* melt-quenched amorphous InGaZnO4 (quench rate 3 K/ps), Zn atom (bonded to 4 O; 3.17 Å from the defect) at an O vacancy holding two H (charge +2; as one H on metal and a hydroxyl; the missing O was bonded to 1 In, 1 Ga and 2 Zn; nearest metals Ga at 1.9 Å, Zn at 2.1 Å, Zn at 2.5 Å, In at 2.6 Å and Ga at 3.5 Å): LAK on r2SCAN geometries (remark: such values missed their lab check; a learned potential made the glass; includes a lasting rearrangement of the glass) ⁶⁷Zn quadrupolar coupling constant C_Q -32.5 MHz
* cluster of 6 Cu atoms on α-cristobalite SiO2(101) with 4.9 surface F per nm², unreacted with the surface: PBEsol (remark: the same calculation in r2SCAN+rVV10 missed its lab check) energy of the heaped or upright form less the flat-lying form -0.21 eV